Computed values

Compound, Space group, Theory, Cell volume per atom [Å³/atom]
LaMn6GaGe5, Cm, r2SCAN, 16